{"formula": "ordered Ga₀.₂₅Al₀.₇₅P", "sg": "P-43m", "case": "N in an interstitial position, alloy with an ordered atomic arrangement", "xc": "hybrid DFT (HSE06)", "d_min(N–P), q = +2 [angstrom]": 1.65, "d_min(N–P), q = +1 [angstrom]": 1.61, "d_min(N–P), q = 0 [angstrom]": 1.65, "d_min(N–P), q = -1 [angstrom]": 1.71}